Computed values

crystal & system & theory & remark & result \\
\hline
substitutional tungsten (W_Ga) with additional hydrogen near the a-HfO$_2$/a-InGa$_3$Zn$_2$O$_8$ heterointerface & 1.5 Å into the a-InGa$_3$Zn$_2$O$_8$ from interface 1 & r2SCAN & one site in one model; one charge is only metastable; includes a wider rearrangement of the stack; the same calculation in HSE06 missed its lab check & thermodynamic transition level ε(+4/+3) relative to the valence band maximum of amorphous InGa$_3$Zn$_2$O$_8$ 3.78 eV \\
O vacancy in the vicinity of the a-InGa$_3$Zn$_2$O$_8$/a-Al$_2$O$_3$ interface & distance to interface 2 = 1.9 Å, in a-Al$_2$O$_3$, Al coordination number 2 & HSE06 & one site in one model; one charge is only metastable; not converged with the cell's size; a lower structure may be missing; this method missed its lab check & thermodynamic transition level ε(+2/+1) relative to the valence band maximum of amorphous InGa$_3$Zn$_2$O$_8$ 4.59 eV; E$_C$ − E$_t$ (+2/+1, a-InGa$_3$Zn$_2$O$_8$) -1.72 eV; thermodynamic transition level ε(+2/+1) relative to the valence band maximum of amorphous Al$_2$O$_3$ 4.24 eV; E$_C$ − E$_t$ (+2/+1, a-Al$_2$O$_3$) 1.19 eV; thermodynamic transition level ε(+2/0) relative to the valence band maximum of amorphous InGa$_3$Zn$_2$O$_8$ 3.88 eV; E$_C$ − E$_t$ (+2/0, a-InGa$_3$Zn$_2$O$_8$) -1.02 eV \\